Mg4PdTl (I422) by DFT (PBEsol) => min. optical phonon freq. at Γ (imag. as negative) 69.47 1/cm
Sc2AgCu (Cmcm) by r2SCAN+D3(BJ)-ATM => formation energy per atom -0.27 eV/atom
La2GaCu3O6 (C2/m) by r2SCAN meta-GGA (remark: doubtful: the cell and its end members may not have kept one structure) => ΔE_mix vs. R-3m LaCuO2 and R-3m GaCuO2 96.75 meV per atom
V2TaIr (P42/mmc) by DFT (PBEsol) => calculated bandgap energy 0.00 eV
Ca3At4I2 (P-1) by rVV10 (remark: doubtful) => electron band mass 0.67 m0
Sr2SiSe5 (Cm) by DFT (PBEsol) => V/N 27.3 Å³/atom
Sb2S2Se (R-3m), at p = 4.5 GPa by r2SCAN+D3(BJ) => V/N 23.0 Å³/atom
ZnAlBS4 (I-4) by DFT (PBEsol) => C13 58.16 GPa, C33 91.46 GPa, C44 51.37 GPa, VRH Poisson's ratio 0.283, longitudinal wave speed cL in a polycrystal 6.059 km/s, shear sound speed (polycrystalline) 3.334 km/s